DFT results

Ba3N4OOs (space group P63mc) / DFT (r2SCAN) / O p character of the valence band edge: 5 %